DFT results

GGA-PBEsol gives Ag1 Gd1 Te2 (No. 113) a density of 7.526 g/cm³, a mean distance to the nearest neighbour of 2.899 Å, a lattice constant a of 6.977 Å, a lattice constant c of 4.717 Å and a mean distance from the Gd site to its 6 nearest neighbours of 3.054 Å. In experiments on Ag1 Gd1 Te2 (tetragonal, Ag1 Gd1 Te2 type), the density is 7.02 g/cm³ (X-ray).
GAM gives AgAuCdGeTe4 (I-4) an energy of mixing from Ag2CdGeTe4 and Au2CdGeTe4 in the I-4 structure of -1.687 meV/atom.
HSE predicts that Au1 Pd3 (No. 139) has a density of states within about 0.2 eV of the Fermi level of 0.915 states/eV per atom and a mean Fermi velocity of 4.018 10⁵ m/s.
LDA predicts that zinc-blende GaN (F-43m) (+3% uniaxial strain along [111]) has an energy relative to the unstrained cell of 11.22 meV/atom and a uniaxial stress, positive in tension of 10.75 GPa.
GGA-PBEsol predicts that K2HfCl2I4 (C2/m) (+1.2% uniaxial strain along [001]) has an energy relative to the unstrained cell of 0.313 meV/atom and a uniaxial stress, positive in tension of 0.228 GPa.
GGA-PBEsol gives As1 Ca2 Na1 Rb1 Sb1 (No. 99) a lowest optical phonon at the zone centre (negative if imaginary) of -30.73 cm⁻¹.
rVV10 gives TaPt2SSe5 (P3m1) (-1.6% biaxial strain in the (0001) plane) a volume of 22.0 Å³/atom.
PBEsol+SOC predicts that Al1 Ga1 V6 (No. 200) has a density of states within about 0.2 eV of the Fermi level of 1.873 states/eV per atom.